Simulation summary

At the TASK level, V_O with 2 added H near the a-HfO<sub>2</sub>/a-In<sub>3</sub>GaZn<sub>2</sub>O<sub>8</sub> interface (0.1 angstroms inside the HfO<sub>2</sub> (amorphous) from interface 1) (remark: one site in one model; the passivant doesn't stay bonded at the defect; a nearby site is lower; a lower state of another sort isn't counted; the same calculation in HSE06 missed its lab check) shows a (+4/+2) charge transition level above the VBM of amorphous In<sub>3</sub>GaZn<sub>2</sub>O<sub>8</sub> of 1.24 eV.

According to rev-vdW-DF2 on r2SCAN+rVV10 geometries, one NH3 molecule in 7 at.% F-doped silica glass (SiOF) modeled as Si<sub>36</sub>F<sub>8</sub>O<sub>68</sub> (at the bottleneck of one simulation cell, centered 2.37 Å from the nearest atom of the unperturbed glass, shortest guest–host contact H···F 1.89 Å) (remark: not checked against measurements; the glass is a bond-switching model) has an activation energy of permeability (peak of the lowest-barrier path across the glass, gas-phase reference) of 0.09 eV and an activation energy for diffusion, from the most stable site to the top of the easiest path through the glass of 0.69 eV.

According to TASK on r2SCAN geometries, β-Ga<sub>2</sub>O<sub>3</sub> (C2/m) with substitutional Ti_Ga at a concentration of 3.2×10²¹ cm⁻³ (8.33% of Ga sites) (periodic supercell, dopant charge state q = 0, site next to 6 O, undoped r2SCAN cell parameters, SOC not included) (remark: not checked against measurements) has a theoretical centre of gravity of the majority-spin impurity band in the band gap above the top of the valence band of 3.88 eV, a theoretical E<sub>min</sub> − E<sub>VBM</sub> for the majority-spin impurity band in the gap of 3.79 eV, a theoretical energy from the top of the valence band to the top of the majority-spin impurity band within the bandgap of 3.95 eV, an electron filling of the in-gap majority-spin dopant band of 100 %, a Ti character of the majority-spin in-gap impurity band of 89 % and a contribution of the atoms neighboring Ti to the majority-spin in-gap impurity band of 5 %.

At the r2SCAN level, a Ga atom (bonded to 4 O; 3.31 Å from the defect) at an O vacancy (charge +2; the missing O was bonded to 1 Ga and 3 Zn; nearest metals Zn at 2.0 Å, Zn at 2.3 Å, Zn at 2.5 Å, Ga at 3.2 Å and Ga at 3.2 Å) in non-crystalline Ga-Zn oxide of metal composition Ga:Zn = 1:1 (remark: not checked against measurements; a learned potential made the glass; includes a lasting rearrangement of the glass; without the cell's charged background, about 0.2 eV higher per unit of positive charge; with the core hole its sign may differ) shows a Ga 1s binding energy shift in the initial-state approximation, relative to the Ga mean in the pristine film of -0.08 eV and an initial-state Ga 1s core-level shift (CLS) from the same atom's binding energy in the pristine structure of 0.23 eV.

At the r2SCAN+rVV10 level, Ti-doped t-ZrO<sub>2</sub> (P42/nmc, 18.8% Ti on cation sites) (zero pressure, one Zr<sub>26</sub>Ti<sub>6</sub>O<sub>64</sub> SQS) (remark: the tetragonal cell is distorted, and is tetragonal only on average) shows a mean Bader net atomic charge on titanium of 2.35 e, a mean Bader net atomic charge on zirconium of 2.69 e and a mean Bader net atomic charge on oxygen of -1.31 e.

At the r2SCAN level, the hydrogen–carbon complex (H<sub>i</sub>–C<sub>O</sub>) in low quartz (silica) (most stable geometry for each charge state) (remark: the supercell may bias an open shell's anisotropy; not checked against measurements) shows a slope of the defect formation energy versus biaxial strain in the (001) plane (tensile positive) for charge state 0 of -46 meV/%, a dE_f/dε for uniaxial stress ∥ [100] (ε > 0 in tension, q = 0, min. over orientations) of -44 meV/% and a rate of change of the formation energy with uniaxial-stress tensile strain along [100], q = 0, highest value over orientations of -5 meV/%.

At the r2SCAN level, an O atom (neighbours Ga at 1.87 Å (which has 4 O), Ga at 1.92 Å (3 O), In at 2.09 Å (5 O); 2.3 Å from the defect) at an O vacancy (charge 0; the missing O was bonded to 1 In, 1 Ga and 1 Zn; nearest metals Ga at 1.4 Å, Zn at 1.6 Å, In at 2.4 Å, Ga at 3.1 Å and In at 3.4 Å) in amorphous phase of In-Ga-Zn-O with 1:3:2 cation stoichiometry (remark: such values missed their lab check; a learned potential made the glass) shows a C_Q(¹⁷O) of 6.15 MHz and a η (EFG) of 0.19.

At the scalar-relativistic Hartree-Fock level, a neutral As atom interacting with a neutral Rb atom in vacuum (unrestricted formalism, lowest electronic state obtained) (remark: unlike r2SCAN's) shows a twice the total spin projection (2S_z) at 0.7 Å of 4 and a twice the total spin projection (2S_z) at 2.2 Å of 2.